Simulation summary

| compound | system | functional | remark | lower limit of log10 of the uptake rate on hydroxylated Si over that on SiOCH (150 °C) | upper limit of log10 of the uptake rate on hydroxylated Si over that on SiOCH (150 °C) |
|---|---|---|---|---|---|
| Si(100)-(2×1), with one OH and one H on each dimer, and every OH on the same side of the row versus methylated amorphous SiO2 (a model of SiOCH), with 2.8 Si-CH3 and 1.4 OH per nm² | initial uptake of bis(ethylcyclopentadienyl)ruthenium after the inhibitor (dimethylamino)trimethylsilane (100 Pa; a layer with a one-molecule gap in each cell wherever it stays, which leaves SiOCH with none), partial pressure of the precursor: 10 Pa | transition-state theory on optB88-vdW//r2SCAN+rVV10 (no better than guessing on published processes) | r2SCAN+rVV10 missed its lab check on sticking probabilities; first steps on ideal surfaces, not a film's selectivity; one patch of a glass that a learned potential made; the limits are for a further step that takes 1 s or no time; the slab may have a lower form; this approach missed its lab check on selectivity; uptake on SiOCH may be too high | -20.8 | -17.1 |